[DFT (PBEsol)] hafnia (HfO₂) [P4₂/nmc], +3% shear strain between [001] and [100]: theoretical band gap = 4.61 eV [lab value: unstrained HfO2 (phase not stated): band gap 5.68 eV (approximate value)]
[PET-OMat-S (machine-learned potential)] In₂CN [R3̄m] (remark: without LO-TO splitting): highest phonon wavenumber at q = 0 (without LO–TO splitting) = 476 cm^-1